| formula | system | functional | remark | IIR per cell (E ⊥ surface) [km/mol] |
|---|---|---|---|---|
| α-cristobalite SiO2(101) with 4.9 single silanols per nm² | band of the O-H stretch of weakly hydrogen-bonded OH bonded to Si (the higher in wavenumber of 2 such; 4 modes per cell) at the reacting site after the step O-MoOCl3* + H2O → O-MoOCl2(OH)* + HCl (earlier: MoOCl4 binds at O-H and loses Cl as HCl), 1.6 nm² cell | rev-vdW-DF2 | not checked against measurements; the product may have lower forms | 37 |